Simulation summary

rev-vdW-DF2 run on CH3CH(CH3)OH adsorbed on the (111) face of iridium with an existing adlayer of 3.1 acac/nm², 1.61 nm² cell, acac: acetylacetonate (remark: the layer has a lower arrangement that the search missed; the search may have missed a lower arrangement of the layer) finished: length of the C–C bond in the adsorbed state = 1.52 Å, d(C–O) in the adsorbate = 1.47 Å